Simulation summary

BEEF-vdW on rescaled rev-vdW-DF2 geometries predicts that the Br_Si defect 2.6 Å beneath the Si-terminated MnP-type RhSi(011) surface (indexed with b < a < c) (remark: the same calculation in rev-vdW-DF2 missed its lab check on pure metals) has a substitution energy (Br taken from gaseous HBr minus ½ H2, Si returned to solid Si) of 3.99 eV.
RPBE on rescaled rev-vdW-DF2 geometries predicts that Ti in place of one Al atom 1.1 Å below the Al-terminated Al3Ta(110) surface (remark: the same calculation in rev-vdW-DF2 missed its lab check on pure metals) has a substitution energy (Ti taken from solid Ti, Al returned to solid Al) of 0.30 eV and a segregation energy (from the like site 4.0 Å deep, negative if this site is favored) of 0.04 eV.
r2SCAN+rVV10 on rescaled rev-vdW-DF2 geometries predicts that Cl in place of one Al atom 2.9 Å below the Al-terminated NiAl(100) surface (remark: the same calculation in rev-vdW-DF2 missed its lab check on pure metals; the clean slab may be magnetic; run without spin, though it may be magnetic) has a substitution energy (Cl taken from gaseous HCl minus ½ H2, Al returned to solid Al) of 4.61 eV.
r2SCAN+rVV10 on rescaled rev-vdW-DF2 geometries gives Cu in place of one Si atom 4.5 Å below the Si-terminated CoSi2(111) surface (remark: the same calculation in rev-vdW-DF2 missed its lab check on pure metals; the thin clean slab is slightly more stable with its upper planes slid) a substitution energy (Cu taken from solid Cu, Si returned to solid Si) of 1.47 eV and a segregation energy (from the like site 6.1 Å deep, negative if this site is favored) of -0.01 eV.
BEEF-vdW on rescaled rev-vdW-DF2 geometries predicts that Mg-doped stepped Mo(321) (one dopant atom on the Mo site 2.3 Å below the surface) (remark: the same calculation in rev-vdW-DF2 missed its lab check on pure metals) has a substitution energy (Mg taken from solid Mg, Mo returned to solid Mo) of 0.86 eV and a segregation energy (from the like site 4.0 Å deep, negative if this site is favored) of 0.08 eV.
BEEF-vdW on rescaled rev-vdW-DF2 geometries predicts that a substitutional Ti atom in the topmost atomic layer of the stepped Ir(211) surface (remark: the same calculation in rev-vdW-DF2 missed its lab check on pure metals) has a substitution energy (Ti taken from solid Ti, Ir returned to solid Ir) of -2.32 eV and a segregation energy (from the like site 4.6 Å deep, negative if this site is favored) of 0.11 eV.
BEEF-vdW on rescaled rev-vdW-DF2 geometries gives substitutional Ga at the Al site 2.5 Å below the Al/Sc-terminated Al3Sc(111) surface (remark: the same calculation in rev-vdW-DF2 missed its lab check on pure metals) a substitution energy (Ga taken from gaseous GaH3 minus 3/2 H2, Al returned to solid Al) of -1.43 eV and a segregation energy (from the like site 4.9 Å deep, negative if this site is favored) of -0.03 eV.
rev-vdW-DF2 predicts that N-doped Pt(111) (one substitutional dopant, site 2.3 Å below the surface) (N moves off-site on relaxation) (remark: this method missed its lab check on pure metals; metastable, as the impurity lies over 1 eV lower away from the site) has a substitution energy (N taken from gaseous NH3 minus 3/2 H2, Pt returned to solid Pt) of 3.20 eV and a segregation energy (from the like site 4.6 Å deep, negative if this site is favored) of -0.11 eV.
rev-vdW-DF2 gives substitutional Ti at the Ru site 4.3 Å below the Al-terminated RuAl(100) surface (remark: this method missed its lab check on pure metals) a substitution energy (Ti taken from solid Ti, Ru returned to solid Ru) of -0.13 eV.
rev-vdW-DF2 predicts that one copper atom replacing a host atom 4.0 Å beneath the (111) face of ferromagnetic nickel (remark: this method missed its lab check on pure metals) has a substitution energy (Cu taken from solid Cu, Ni returned to ferromagnetic solid Ni) of 0.19 eV.
BEEF-vdW on rescaled rev-vdW-DF2 geometries predicts that Ni-substituted Mo3Si(110) (Si-terminated, one Si → Ni, site depth 3.2 Å) (remark: the same calculation in rev-vdW-DF2 missed its lab check on pure metals) has a substitution energy (Ni taken from ferromagnetic solid Ni, Si returned to solid Si) of 1.12 eV.
BEEF-vdW on rescaled rev-vdW-DF2 geometries predicts that Br-doped Rh(110) (one substitutional dopant, site 1.2 Å below the surface) (Br moves off-site on relaxation) (remark: the same calculation in rev-vdW-DF2 missed its lab check on pure metals) has a substitution energy (Br taken from gaseous HBr minus ½ H2, Rh returned to solid Rh) of -0.48 eV and a segregation energy (from the like site 5.2 Å deep, negative if this site is favored) of -3.56 eV.
RPBE on rescaled rev-vdW-DF2 geometries gives As_Mo defect at a depth of 0.1 Å in Mo/Si-terminated tetragonal MoSi2(110) (As moves off-site on relaxation) (remark: the same calculation in rev-vdW-DF2 missed its lab check on pure metals; metastable, as the impurity lies lower away from the site) a substitution energy (As taken from gaseous AsH3 minus 3/2 H2, Mo returned to solid Mo) of 0.73 eV and a segregation energy (from the like site 4.6 Å deep, negative if this site is favored) of -3.98 eV.
DFT (r2SCAN) predicts that substitutional Si on the Ru site in amorphous Ru37Ta37N26 (site-averaged) (remark: not checked against measurements; a learned potential made the glass; only 2 sites gave a value) has a substitution energy (against bulk Si and bulk Ru) of -0.36 eV.
RPBE on rescaled rev-vdW-DF2 geometries predicts that Br-doped Cu(111) (one substitutional dopant, site 2.1 Å below the surface) (remark: the same calculation in rev-vdW-DF2 missed its lab check on pure metals) has a substitution energy (Br taken from gaseous HBr minus ½ H2, Cu returned to solid Cu) of 2.53 eV and a segregation energy (from the like site 4.1 Å deep, negative if this site is favored) of -0.15 eV.
r2SCAN+rVV10 on rescaled rev-vdW-DF2 geometries predicts that Sb in place of one Co atom 4.1 Å below the Al/Co-terminated CoAl(110) surface (remark: the same calculation in rev-vdW-DF2 missed its lab check on pure metals; the slab may have a lower magnetic state) has a substitution energy (Sb taken from gaseous SbH3 minus 3/2 H2, Co returned to ferromagnetic solid Co) of 3.49 eV.
rev-vdW-DF2 gives substitutional C at a top-layer Si site of the Si-terminated TaSi2(10-12) surface (remark: this method missed its lab check on pure metals) a substitution energy (C taken from gaseous CH4 minus 2 H2, Si returned to solid Si) of 3.20 eV and a segregation energy (from the like site 4.2 Å deep, negative if this site is favored) of -0.89 eV.
rev-vdW-DF2 predicts that Ag incorporated at one Si lattice site lying 2.1 Å under the mixed Ru/Si termination of CsCl-type RuSi(110) (remark: this method missed its lab check on pure metals) has a substitution energy (Ag taken from solid Ag, Si returned to solid Si) of 3.05 eV and a segregation energy (from the like site 4.2 Å deep, negative if this site is favored) of 0.20 eV.
RPBE on rescaled rev-vdW-DF2 geometries gives P occupying a single Al vacancy 5.5 Å below the γ-TiAl(110) surface with Al termination (planes indexed using the cell with four atoms) (remark: the same calculation in rev-vdW-DF2 missed its lab check on pure metals) a substitution energy (P taken from gaseous PH3 minus 3/2 H2, Al returned to solid Al) of -0.17 eV.
BEEF-vdW on rescaled rev-vdW-DF2 geometries predicts that Ta-substituted Al3Ti(110) (Al-terminated, one Al → Ta, site depth 1.1 Å) (remark: the same calculation in rev-vdW-DF2 missed its lab check on pure metals) has a substitution energy (Ta taken from solid Ta, Al returned to solid Al) of 0.66 eV and a segregation energy (from the like site 4.0 Å deep, negative if this site is favored) of 0.03 eV.
BEEF-vdW on rescaled rev-vdW-DF2 geometries gives Al/Ir-terminated IrAl(110) with one Ir atom 4.4 Å below the surface replaced by W (remark: the same calculation in rev-vdW-DF2 missed its lab check on pure metals) a substitution energy (W taken from solid W, Ir returned to solid Ir) of 2.96 eV.
RPBE on rescaled rev-vdW-DF2 geometries gives Al in place of one Ti atom 1.8 Å below the Si-terminated C54-TiSi2(111) surface (axes a < b < c) (remark: the same calculation in rev-vdW-DF2 missed its lab check on pure metals; the clean surface is partly reconstructed) a substitution energy (Al taken from solid Al, Ti returned to solid Ti) of 2.43 eV and a segregation energy (from the like site 4.7 Å deep, negative if this site is favored) of -0.42 eV.
BEEF-vdW on rescaled rev-vdW-DF2 geometries predicts that Ni-substituted PtSi(011) (Si-terminated, one Si → Ni, site depth 5.1 Å) (indexed with b < a < c) (remark: the same calculation in rev-vdW-DF2 missed its lab check on pure metals) has a substitution energy (Ni taken from ferromagnetic solid Ni, Si returned to solid Si) of 0.81 eV.
RPBE on r2SCAN geometries gives substitutional Mg on the Ta site in amorphous Ta50Si20N30 (site-averaged) (remark: not checked against measurements; a learned potential made the glass) a substitution energy (against bulk Mg and bulk Ta) of 0.72 eV.
RPBE on rescaled rev-vdW-DF2 geometries predicts that substitutional O at the Co site 0.9 Å below the Co/Si-terminated CoSi(100) surface (O moves off-site on relaxation) (remark: the same calculation in rev-vdW-DF2 missed its lab check on pure metals; the clean slab may be magnetic) has a substitution energy (O taken from gaseous H2O minus H2, Co returned to ferromagnetic solid Co) of 0.90 eV.
BEEF-vdW on rescaled rev-vdW-DF2 geometries predicts that Ti in place of one W atom in the top plane of the W(100) surface (remark: the same calculation in rev-vdW-DF2 missed its lab check on pure metals) has a substitution energy (Ti taken from solid Ti, W returned to solid W) of -1.33 eV and a segregation energy (from the like site 4.6 Å deep, negative if this site is favored) of -0.90 eV.
r2SCAN+rVV10 on rescaled rev-vdW-DF2 geometries gives Al(111) with one top-layer Al atom replaced by F (F moves off-site on relaxation) (remark: the same calculation in rev-vdW-DF2 missed its lab check on pure metals) a substitution energy (F taken from gaseous HF minus ½ H2, Al returned to solid Al) of -1.36 eV and a segregation energy (from the like site 4.7 Å deep, negative if this site is favored) of -1.64 eV.
DFT (r2SCAN) predicts that W on Ru's site in amorphous Ru37Ta37N26 (mean over sites) (remark: not checked against measurements; a learned potential made the glass; only 2 sites gave a value) has a substitution energy (against bulk W and bulk Ru) of 0.74 eV.
r2SCAN+rVV10 on rescaled rev-vdW-DF2 geometries predicts that Br-doped Ta(110) (one substitutional dopant, site 4.6 Å below the surface) (remark: the same calculation in rev-vdW-DF2 missed its lab check on pure metals) has a substitution energy (Br taken from gaseous HBr minus ½ H2, Ta returned to solid Ta) of 2.42 eV.
RPBE on rescaled rev-vdW-DF2 geometries predicts that P-substituted IrSi(011) (Si-terminated, one Si → P, site depth 1.5 Å) (indexed with b < a < c) (remark: the same calculation in rev-vdW-DF2 missed its lab check on pure metals) has a substitution energy (P taken from gaseous PH3 minus 3/2 H2, Si returned to solid Si) of 0.38 eV and a segregation energy (from the like site 4.5 Å deep, negative if this site is favored) of -0.10 eV.
r2SCAN+rVV10 on rescaled rev-vdW-DF2 geometries predicts that substitutional B at the Si site 0.7 Å below the Si/Ti-terminated TiSi(210) surface (axes b < c < a) (remark: the same calculation in rev-vdW-DF2 missed its lab check on pure metals) has a substitution energy (B taken from gaseous BH3 minus 3/2 H2, Si returned to solid Si) of 0.06 eV and a segregation energy (from the like site 5.0 Å deep, negative if this site is favored) of 0.57 eV.
r2SCAN+rVV10 on rescaled rev-vdW-DF2 geometries predicts that Al-doped Pd(100) (one substitutional dopant, site 3.9 Å below the surface) (remark: the same calculation in rev-vdW-DF2 missed its lab check on pure metals) has a substitution energy (Al taken from solid Al, Pd returned to solid Pd) of -2.91 eV.